Within BEEF-vdW on rescaled rev-vdW-DF2 geometries, I in place of one Ta atom 0.8 Å below the Si-terminated TaSi2(10-12) surface (I relaxes off the site) (remark: the same calculation in rev-vdW-DF2 missed its lab check on pure metals; a host atom moved far off its site; reference state: metastable, as a structure with a displaced host atom lies lower) is found to have a segregation energy relative to the equivalent site 4.2 Å below the surface (negative if this site is favored) of -6.15 eV.
As in place of one N atom in the top plane of the TiN(100) surface (arsenic relaxes away from the ideal site) was studied in BEEF-vdW on rescaled rev-vdW-DF2 geometries (remark: the same calculation in rev-vdW-DF2 missed its lab check on pure metals; reference state: run without spin, though it may be magnetic), where its segregation energy relative to the equivalent site 4.3 Å below the surface (negative if this site is favored) equals -5.22 eV.